| formula | system | functional | remark | ΔBE(Hf 4f7/2) vs. the substrate peak [eV] | initial-state contribution to the substrate-referenced hafnium 4f7/2 binding-energy shift [eV] | relaxation contribution to the Hf 4f7/2 chemical shift with respect to the substrate peak [eV] |
|---|---|---|---|---|---|---|
| clean m-HfO₂(-111) | surface Hf atom (bonded to 6 O, and to Cl of the adsorbate; 1.2 Å below the adsorbate-free surface's top heavy atom; one of 5 alike) beside reacted Si2Cl6 (split into Cl4Si2 (on Hf and O) and 2 × Cl (on Hf)), coverage 0.76 per nm² | r2SCAN ΔSCF on r2SCAN+rVV10 geometries | its lab check passed, but had no case like this; other products may be lower; less sure for a transition metal in a compound | 0.14 | 0.08 | 0.06 |